Computed values

PW91 gives the (110) surface plane of Mo (molybdenum) (13.4 Å thick layer) a density of states within about 0.2 eV of the Fermi level of 0.836 states/eV per atom.
revPBE+D3(BJ) gives anti-CdI2-type silver subfluoride a density of states within about 0.2 eV of the Fermi level of 0.119 states/eV per atom.
PBEsol predicts that the (11-20) surface plane of NbSi3C4 (space group #156) (7.8 Å thick layer) has a density of states within about 0.2 eV of the Fermi level of 0.186 states/eV per atom.
rev-vdW-DF2 gives Janus PtSSe (space group #156) (remark: doubtful) a density of states within about 0.2 eV of the Fermi level of 0.094 states/eV per atom.
revPBE gives the (010) surface of ZrNiSi2 (space group Pmn21) (11.3 Å film) a density of states within about 0.2 eV of the Fermi level of 0.496 states/eV per atom.
PBEsol predicts that intermetallic Cu2Al3 (space group #164) has a density of states within about 0.2 eV of the Fermi level of 0.282 states/eV per atom.
PBEsol predicts that the (10-10) surface of hcp Pd (space group P63/mmc) (14.1 Å film) has a density of states within about 0.2 eV of the Fermi level of 2.216 states/eV per atom.
PBE predicts that a thin (100)-oriented layer of Sn (tin) (~9 Å thick, outermost Sn replaced by Al) has a density of states within about 0.2 eV of the Fermi level of 0.506 states/eV per atom.
r²SCAN gives the (110) surface of quaternary Heusler VFeCoAl (space group F-43m) (6.0 Å film) (remark: doubtful) a density of states within about 0.2 eV of the Fermi level of 0.700 states/eV per atom, a spin polarisation near the Fermi level of -38.61 % and a largest spin moment on one atom of 2.233 μB.
PBEsol gives the (110) surface plane of intermetallic TaRuNiAl (space group #99) (4.3 Å thick layer) a density of states within about 0.2 eV of the Fermi level of 0.677 states/eV per atom.
PBEsol gives the (0001) surface plane of rhodium silicide (Rh3Si2) (space group #164) (5.0 Å thick layer) a density of states within about 0.2 eV of the Fermi level of 0.573 states/eV per atom.
PBEsol gives the (010) surface plane of intermetallic MgYRu (space group #63) (9.1 Å thick layer) a density of states within about 0.2 eV of the Fermi level of 1.052 states/eV per atom.
r²SCAN predicts that the (0001) surface plane of Ti2O3 (titanium(III) oxide) (space group #167) (9.2 Å thick layer) has a density of states within about 0.2 eV of the Fermi level of 0.997 states/eV per atom.
RPBE predicts that TiSe (titanium monoselenide) (space group #62) (remark: doubtful: the cells may differ in a second way, such as a distortion that only some of them made, so their differences needn't come from the stated change) has a density of states within about 0.2 eV of the Fermi level of 0.540 states/eV per atom.
PW91 predicts that the (001) surface plane of β-molybdenum monoboride (6.1 Å thick layer) has a density of states within about 0.2 eV of the Fermi level of 0.664 states/eV per atom.
LDA gives a two-dimensional structure of molybdenum rhenium sulfide (MoReS4) (space group #8) (1-layer-thick film) a density of states within about 0.2 eV of the Fermi level of 0.473 states/eV per atom.